First-principles data

Task: estimate the DFT (PBEsol) result for La3ScO6 (space group R3).
Answer: VRH shear modulus G 46.12 GPa, aggregate Young's modulus Y (VRH) 122.5 GPa, highest zone-center phonon frequency of the computed cell 580.9 cm-1, E_mix (ref. La2O3 and Sc2O3, both R-3c) 22.89 meV per atom, Poisson's ratio from the Hill-averaged bulk and shear moduli 0.328 and polycrystalline longitudinal sound velocity 5.471 km s⁻¹

Task: estimate the PET-OMat-S+D3(BJ) (machine-learned potential) result for AgRbS3 (space group C2/c).
Answer: mean atomic volume 25.6 Å^3/atom

Q: What does DFT (PBEsol) give for a neutral Ni_Zn center (next to 1 Ni, 2 Y and 9 Zn) in NiYZn11 (space group P-1) (26-atom cell, from the pure elements)?
A: The E_form is -0.13 eV.

Task: estimate the DFT (PBEsol) result for a Sn_Co center in D019 Co3Mo (1 in 18).
Answer: near-Fermi-level density of states (DOS, window half-width ≈ 0.4 eV) 1.006 states/eV per atom, total magnetization of the cell 0.000 μ_B and max. atomic spin moment m_s 0.000 μ_B

Q: What does rVV10 give for a freestanding sheet of titanium diselenide (TiSe2) (space group R-3m) (2 layers)?
A: The cleavage energy is 0.41 J/m^2.

Task: estimate the SOGGA result for the CoTi4Zn3 (1 1 0) surface (space group P4/mmm) (10.7 Å film).
Answer: work function Φ 4.22 eV

Task: estimate the v2-sregTM result for the Ir2Rh (0 0 1) surface (space group Immm) (4.0 Å film).
Answer: work function Φ 4.89 eV

Q: What does PBEsol+DMFT give for C4FeHgN4S4 (space group I-4)?
A: The long-time d-shell moment in the paramagnet (maximum over sites) is 3.550 μ_B and the largest instantaneous d-shell magnetic moment is 3.618 μ_B.

Q: What does optB88-vdW give for a neutral Zn-on-Y antisite in YNi2Zn3 (space group P6/mmm) (36-atom cell)?
A: The near-Fermi-level density of states (DOS, window half-width ≈ 0.4 eV) is 0.605 states/eV per atom.

Q: What does SCAN give for Zr substituting for Ti in TiW2 (space group Fd-3m) (1 in 8) (remark: doubtful: it includes the strain energy of another functional's geometry)?
A: The energy of substitution is -0.40 eV.

Task: estimate the r2SCAN meta-GGA result for a (0 0 1) slab of nickel selenide (NiSe) (space group P42/mnm) (10.7 Å film).
Answer: work function Φ 4.99 eV

Task: estimate the HSE06 hybrid DFT result for a neutral O_i center in AuFePd2 (space group P4/mmm) (32-atom cell).
Answer: total magnetization of the cell 32 μ_B and max. atomic spin moment m_s 3.573 μ_B

Q: What does DFT (PBEsol) give for Mg4SnTe5 (space group Imm2)?
A: The calculated electronic band gap is 1.17 eV.

Q: What does r2SCAN meta-GGA give for the MnO8Sb2Sn (0 1 0) surface (space group Cmmm) (3.4 Å film) (remark: not the ground state)?
A: The calculated electronic band gap is 0.00 eV.

Q: What does r2SCAN meta-GGA give for Cd3S2Se (space group Pmn21)?
A: The unit-cell parameter a is 4.215 Å, the b is 12.67 Å and the lattice parameter c is 5.952 Å.

Q: What does HSE12s give for a neutral Vac_Ag center (6-fold site) in AgCl3Cs (space group I4/mmm) (40-atom cell)?
A: The near-Fermi-level density of states (DOS, window half-width ≈ 0.4 eV) is 0.247 states/eV per atom.